Crystal; Space group; System; Method; Remark; Result
GeP2S6; R3; -; HSE06 + spin-orbit coupling; -; undoped Seebeck coefficient with scattering by density of states (900 K) -924 μV/K
ordered MgTe0.75S0.25; Pmm2; hole transport; HSE06 + spin-orbit coupling; -; "highest power factor over relaxation time (300 K) 8.4 ×10¹⁰ W/(m K² s); highest power factor over relaxation time (600 K) 14 ×10¹⁰ W/(m K² s); highest power factor over relaxation time (900 K) 20 ×10¹⁰ W/(m K² s)"
YAuSn; P6_3mc; hole transport; r2SCAN + spin-orbit coupling; The undoped crystal's own electrons and holes change the coefficient by 10 μV/K or more up to 10²⁰ per cm³ at 300 K, up to 10²⁰ at 600 K and up to 10²⁰ at 900 K, and the second set's often at heavier doping and lower temperature too. Those values, of which some even have their sign reversed, hang on the overlap, and on giving electrons and holes the same relaxation time. r2SCAN can close a real gap. HSE06 gives these bands no gap; "highest power factor over relaxation time (300 K) 0.65 ×10¹⁰ W/(m K² s); highest power factor over relaxation time (600 K) 1.4 ×10¹⁰ W/(m K² s); highest power factor over relaxation time (900 K) 4.5 ×10¹⁰ W/(m K² s)"
ordered Sr0.5Ca0.5AgP; P-3m1; at 300 K; DFT (r2SCAN); -; "lattice thermal conductivity within one 100 nm grain (a) 2.4 W/(m K); lattice thermal conductivity within one 100 nm grain (b) 2.4 W/(m K); lattice thermal conductivity within one 100 nm grain (c) 1.4 W/(m K)"